First-principles data

Q: What does TASK give for ordered Al<sub>0.5</sub>Ga<sub>0.5</sub>PTe<sub>2</sub>Se<sub>2</sub> (P1, No. 1) (uniaxial strain ∥ [100]: +1%, transverse dimensions constant) (remark: doubtful)?
A: The hole mass (harmonic mean over directions) is 0.802 m_e.

Task: estimate the HSE result for AlLiSiS<sub>4</sub> (I-4, No. 82) (remark: doubtful).
Answer: hole mass (harmonic mean over directions) 1.526 m_e

Q: What does r²SCAN give for chalcopyrite ZnSiP2 (I-42d) (+0.8% biaxial strain in the (001) plane)?
A: The hole mass (harmonic mean over directions) is 0.285 m_e, the energy relative to the unstrained cell is 1.107 meV/atom and the mean in-plane stress, positive in tension is 1.160 GPa.
In experiments on unstrained ZnSiP2 (I-42d), the hole mass is 0.4 m_e (300 K, Hall effect).

Task: estimate the rVV10 result for NiSn<sub>2</sub>F<sub>6</sub> (P-3, No. 147) (ferromagnetic).
Answer: hole mass (harmonic mean over directions) 3.104 m_e, shear modulus (Hill average) 22.58 GPa, Young's modulus (Hill average) 57.72 GPa, elastic constant C11 81.78 GPa, elastic constant C12 34.22 GPa and elastic constant C13 25.68 GPa